Calculated properties

DFT (PBEsol) run on Zn/Hf co-substituted wurtzite Al0.67Sc0.33N with cation-site fractions of 4.17% Zn and 4.17% Hf, cell and ions relaxed to zero stress, single Al28Sc16Hf2Zn2N48 SQS cell (remark: the same calculation in r2SCAN+rVV10 missed its lab check) finished: ε∞,⊥ = 5.62, high-frequency dielectric constant parallel to the c axis = 5.99
PBEsol at r2SCAN's lattice run on monoclinic InGaZnO4 (IGZO) (P2/m), vacancy–hydrogen complex (V_{Ga}–H_{i}), Ga and Zn ordered in rows, charge -2, Cs symmetry, local vibrational mode: the highest of 3, mainly a stretch of O-H finished: harmonic vibrational frequency = 3190 cm⁻¹